When Ag_Ir in L12 TaIr3 (substituted fraction x = 1/24) is calculated with rev-vdW-DF2 (remark: doubtful: it includes the strain energy of another functional's geometry), the substitution energy is 2.0 eV.
We ran r²SCAN on Pt3Ag7(110) surface (Pmm2) (6.9 Å thick film) and found that its near-Fermi-level density of states (DOS, window half-width ≈ 0.2 eV) is 0.557 states/eV per atom.
We ran LDA on a neutral Sr-on-Tl antisite (site 2 of 2) in SrTl2SnCl6 (R3) (30-atom cell, from the pure elements) (remark: doubtful: it includes the strain energy of another functional's geometry) and found that its defect formation enthalpy ΔH_f is -2.8 eV.
When Cu_Al^× (site 2 of 3) in IrNiCu2Al4 (Cmm2) (32 atoms per supercell, pure elements as reference) is calculated with GGA-PBEsol, the defect formation enthalpy ΔH_f is 0.3 eV.
When Co_Ag (site 2 of 2) in Ag3PS4 (Pmn2_1) (substituted fraction x = 1/12) is calculated with r²SCAN, the net spin magnetic moment per cell is 2 μ_B and the highest spin moment of any atom is 1.833 μ_B.
We ran LDA on BaPd5Au7 (Imm2) and found that its near-Fermi-level density of states (DOS, window half-width ≈ 0.4 eV) is 0.501 states/eV per atom.
When S substituting for Te (next to 6 Sn) in PbSnSeTe (R-3m) (1 in 8) is calculated with PET-OMAD-S (machine-learned potential), the substitution energy is -0.1 eV.
We ran HSE on Y substituting for Ta in 1T-TaS2 (P-3m1) (1 in 9) (remark: doubtful: it includes the strain energy of another functional's geometry) and found that its substitution energy is -1.5 eV.